We ran DFT-LDA on GaIr4Mn3 (No. 47) (-2.4% equibiaxial strain in (001)) (remark: doubtful) and found that its density of states within about 0.2 eV of the Fermi level is 0.614 states/eV per atom, its spin polarisation near the Fermi level is 4.52 % and its largest spin moment on one atom is 2.594 μB. When AgAuNi2Sb4 (No. 10) is calculated with r2SCAN+rVV10, the density of states within about 0.2 eV of the Fermi level is 0.350 states/eV per atom. We ran hybrid DFT (HSE06) on MnMo2 (No. 139) (with the lattice vectors of Nb2Mn) and found that its density of states within about 0.2 eV of the Fermi level is 0.666 states/eV per atom, its spin polarisation near the Fermi level is 6.56 % and its largest spin moment on one atom is 4.022 μB. We ran DFT-LDA on CuPt5P (No. 123) (uniaxial strain ε = -1.2% along [100]) and found that its density of states within about 0.2 eV of the Fermi level is 0.749 states/eV per atom, its energy relative to the unstrained cell is 1.036 meV/atom and its uniaxial stress, positive in tension is -1.833 GPa. When Ga4Cd3NiCa2 (No. 115) is calculated with hybrid DFT (HSE06) (remark: doubtful), the density of states within about 0.2 eV of the Fermi level is 0.362 states/eV per atom. When VTaNbN3 (P3m1) (at 6 GPa) is calculated with revTPSS, the density of states within about 0.2 eV of the Fermi level is 0.582 states/eV per atom. When FeSc2Mg (No. 123) (-2% equibiaxial strain in (001)) is calculated with revTPSS (remark: doubtful), the density of states within about 0.2 eV of the Fermi level is 0.424 states/eV per atom and the mean Fermi velocity is 3.423 10⁵ m/s. We ran optB88-vdW on GaZr2B (No. 166) (-0.5% equibiaxial strain in (11-20)) and found that its density of states within about 0.2 eV of the Fermi level is 0.483 states/eV per atom and its mean Fermi velocity is 4.510 10⁵ m/s.